Formula & Case & Functional & Remark & Result \\
\hline
polar orthorhombic Hf$_{0.5}$Zr$_{0.5}$O$_{2}$ (space group Pca2₁) & Hf$_{16}$Zr$_{16}$O$_{64}$ SQS (one configuration), (101) film, in-plane strain -1% biaxial, single domain, long axis labelled 1, polarization axis labelled 3 with its sense taken from the fluorite parent & DFT-LDA & not checked against measurements & elastic tensor component C$_{11}$ 438 GPa; elastic tensor component C$_{22}$ 403 GPa; elastic tensor component C$_{33}$ 388 GPa; elastic tensor component C$_{23}$ 140 GPa; elastic tensor component C$_{13}$ 142 GPa; elastic tensor component C$_{12}$ 187 GPa \\
polar orthorhombic (Pca21) HfO2 with Be on 3.12% of the cation sites and compensating vacancies on 1.56% of the O sites & (001) film at +2% biaxial strain, one quasi-random Hf31BeO63 cell, single domain, axis 1 the long one and 3 along the polarization as counted from fluorite & DFT-LDA & not checked against measurements & elastic tensor component C$_{11}$ 307 GPa; elastic tensor component C$_{22}$ 364 GPa; elastic tensor component C$_{33}$ 332 GPa; elastic tensor component C$_{23}$ 108 GPa; elastic tensor component C$_{13}$ 94 GPa; elastic tensor component C$_{12}$ 105 GPa \\
polar orthorhombic (Pca21) ZrO2 with Sr on 6.25% of the cation sites and compensating vacancies on 3.12% of the O sites & (001) film at 0% biaxial strain, one quasi-random Zr30Sr2O62 cell, single domain, axis 1 the long one and 3 along the polarization as counted from fluorite & GGA-PBEsol & not checked against measurements & elastic tensor component C$_{11}$ 327 GPa; elastic tensor component C$_{22}$ 327 GPa; elastic tensor component C$_{33}$ 332 GPa; elastic tensor component C$_{23}$ 112 GPa; elastic tensor component C$_{13}$ 108 GPa; elastic tensor component C$_{12}$ 132 GPa \\
wurtzite-structure Al$_{0.75}$Sc$_{0.25}$N with 6.25% cation-site occupancy by zirconium and 2.08% charge-compensating metal-site vacancies & (0001) film, biaxial strain ε = -2%, one Al$_{32}$Sc$_{12}$Zr$_{3}$N$_{48}$ quasirandom cell, no domain walls & r²SCAN+rVV10 & not checked against measurements & elastic tensor component C$_{11}$ 319 GPa; elastic tensor component C$_{12}$ 170 GPa; elastic tensor component C$_{13}$ 131 GPa; elastic tensor component C$_{33}$ 246 GPa; elastic tensor component C$_{44}$ 91 GPa \\
wurtzite GaN with Zn on 16.7% of the cation sites and Ta on 8.33% of the cation sites & stress-free, one quasi-random Ga36Zn8Ta4N48 cell, single domain & DFT-LDA & not checked against measurements & elastic tensor component C$_{11}$ 323 GPa; elastic tensor component C$_{12}$ 138 GPa; elastic tensor component C$_{13}$ 109 GPa; elastic tensor component C$_{33}$ 347 GPa; elastic tensor component C$_{44}$ 81 GPa \\
(Mg, Zr)-codoped wurtzite AlN (12.5% and 12.5% of cation sites, respectively) with consecutive basal planes filled in turn by the dopants & unstrained single-domain Al$_{36}$Mg$_{6}$Zr$_{6}$N$_{48}$ supercell & HSE & not checked against measurements & elastic tensor component C$_{11}$ 333 GPa; elastic tensor component C$_{12}$ 122 GPa; elastic tensor component C$_{13}$ 113 GPa; elastic tensor component C$_{33}$ 313 GPa; elastic tensor component C$_{44}$ 76 GPa \\
AlN (wurtzite), Ca content 8.33% and Hf content 8.33% of cation sites & (0001) film, biaxial strain ε = -3%, one Al$_{40}$Ca$_{4}$Hf$_{4}$N$_{48}$ quasirandom cell, no domain walls & DFT-LDA & not checked against measurements & elastic tensor component C$_{11}$ 357 GPa; elastic tensor component C$_{12}$ 172 GPa; elastic tensor component C$_{13}$ 129 GPa; elastic tensor component C$_{33}$ 354 GPa; elastic tensor component C$_{44}$ 78 GPa \\
polar orthorhombic (Pca21) HfO2 with Gd on 6.25% of the cation sites and compensating vacancies on 1.56% of the O sites & (111) film at +2% biaxial strain, one quasi-random Hf30Gd2O63 cell, single domain, axis 1 the long one and 3 along the polarization as counted from fluorite & r²SCAN & not checked against measurements & elastic tensor component C$_{11}$ 247 GPa; elastic tensor component C$_{22}$ 364 GPa; elastic tensor component C$_{33}$ 364 GPa; elastic tensor component C$_{23}$ 104 GPa; elastic tensor component C$_{13}$ 57 GPa; elastic tensor component C$_{12}$ 85 GPa \\